Simulation summary

Q: What does r²SCAN with HSE06 band edges give for the point defect K<sub>Nb</sub> in ζ-niobium pentoxide (remark: such peaks were too low in GaN)?
A: The emission peak energy for radiative electron capture in charge state -1 is 1.02 eV.

Task: estimate the r²SCAN with HSE06 band edges result for the point defect Ru<sub>i</sub> in monoclinic YAl<sub>3</sub>N<sub>4</sub> (Cm) (chemically ordered alloy) (remark: a lower state may be missing; the guest may have taken a host atom's site; such peaks were too low in GaN).
Answer: emission peak energy for radiative electron capture in charge state +2 1.05 eV

Task: estimate the r²SCAN with HSE06 band edges result for the point defect Cu<sub>Ga</sub> in cubic ordered Ga<sub>0.25</sub>Al<sub>0.75</sub>P (P-43m) (chemically ordered alloy) (remark: such peaks were too low in GaN; this method missed its lab check on levels).
Answer: luminescence band maximum for radiative capture of a hole by the defect with charge -2 1.14 eV

Q: What does r²SCAN with HSE06 band edges + a polaron self-interaction correction give for the point defect Ba<sub>Zr</sub> in ordered Hf<sub>0.5</sub>Zr<sub>0.5</sub>O<sub>2</sub> (P2<sub>1</sub>) (chemically ordered alloy) (remark: a charge may not be stable; such peaks were too low in GaN)?
A: The emission peak energy for radiative electron capture in charge state -1 is 2.93 eV.

Q: What does r²SCAN+rVV10 with HSE06 band edges give for the point defect Mn<sub>Mg</sub> in tetragonal ordered Mg<sub>0.5</sub>Zn<sub>0.5</sub>Se (P-4m2) (chemically ordered alloy) (remark: such peaks were too low in GaN; this method missed its lab check on levels)?
A: The emission peak energy for radiative electron capture in charge state +1 is 2.33 eV.

Task: estimate the r²SCAN with HSE06 band edges result for the point defect Pt<sub>In</sub> in cubic ordered In<sub>0.25</sub>Al<sub>0.75</sub>As (P-43m) (chemically ordered alloy) (remark: such peaks were too low in GaN).
Answer: luminescence band maximum for radiative capture of a hole by the defect with charge -1 0.98 eV

Task: estimate the r²SCAN with HSE06 band edges + a polaron self-interaction correction result for the point defect Be<sub>Si</sub> in zircon (ZrSiO<sub>4</sub>) (remark: a charge may not be stable; such peaks were too low in GaN).
Answer: emission peak energy for radiative electron capture in charge state -1 3.33 eV

Q: What does r²SCAN with HSE06 band edges give for the point defect N<sub>i</sub> in cubic ordered In<sub>0.25</sub>Al<sub>0.75</sub>P (P-43m) (chemically ordered alloy) (remark: a lower state may be missing; such peaks were too low in GaN)?
A: The luminescence band maximum for radiative capture of a hole by the defect with charge -1 is 0.87 eV.

Q: What does r²SCAN with HSE06 band edges give for the point defect Co<sub>Pb</sub> in orthorhombic perovskite lead zirconate (Pbam) (Wyckoff site 4g, coordinated by 4 O atoms, average bond length 2.50 Å) (remark: such peaks were too low in GaN; this method missed its lab check on levels)?
A: The emission peak energy for radiative electron capture in charge state +1 is 1.37 eV.

Task: estimate the r²SCAN with HSE06 band edges result for the point defect As<sub>Se</sub> in cubic ordered Mg<sub>0.125</sub>Zn<sub>0.875</sub>Se (F-43m) (ordered alloy, 16e site, CN = 4 (Zn), mean bond 2.47 Å) (remark: such peaks were too low in GaN; this method missed its lab check on levels).
Answer: emission peak energy for radiative electron capture in charge state 0 1.51 eV

Q: What does r²SCAN with HSE06 band edges give for the point defect Fe<sub>Ga</sub> in cubic ordered Ga<sub>0.875</sub>Al<sub>0.125</sub>As (F-43m) (ordered-alloy host, Wyckoff position 24g, coordinated by 4 As atoms (mean bond length 2.46 Å)) (remark: such peaks were too low in GaN; this method missed its lab check on levels)?
A: The emission peak energy for radiative electron capture in charge state 0 is 0.66 eV.

Q: What does r²SCAN with HSE06 band edges give for the point defect Rh<sub>Zn</sub> in zinc blende ZnS (remark: such peaks were too low in GaN)?
A: The luminescence band maximum for radiative capture of a hole by the defect with charge -1 is 1.98 eV.

Q: What does r²SCAN with HSE06 band edges give for the point defect Ir<sub>Ga</sub> in CuAu-ordered Ga<sub>0.5</sub>Al<sub>0.5</sub>As (chemically ordered alloy) (remark: such peaks were too low in GaN)?
A: The luminescence band maximum for radiative capture of a hole by the defect with charge -1 is 0.95 eV.

Q: What does r²SCAN+rVV10 with HSE06 band edges give for the point defect Rh<sub>Mg</sub> in cubic ordered Mg<sub>0.75</sub>Cd<sub>0.25</sub>Te (P-43m) (chemically ordered alloy) (remark: such peaks were too low in GaN)?
A: The luminescence band maximum for radiative capture of a hole by the defect with charge -1 is 1.59 eV.

Task: estimate the r²SCAN with HSE06 band edges result for the point defect Fe<sub>Si</sub> in hafnon (hafnium silicate) (remark: such peaks were too low in GaN; this method missed its lab check on levels).
Answer: emission peak energy for radiative electron capture in charge state 0 3.69 eV

Task: estimate the r²SCAN with HSE06 band edges result for the point defect Pt<sub>i</sub> in monoclinic boron carbide (B<sub>4</sub>C) (Cm) (remark: a lower state may be missing; such peaks were too low in GaN).
Answer: emission peak energy for radiative electron capture in charge state +1 2.47 eV

Task: estimate the r²SCAN+rVV10 with HSE06 band edges result for the point defect Cu<sub>Ge</sub> in cristobalite-like germanium diselenide (I-42d) (remark: such peaks were too low in GaN; this method missed its lab check on levels).
Answer: luminescence band maximum for radiative capture of a hole by the defect with charge -2 1.09 eV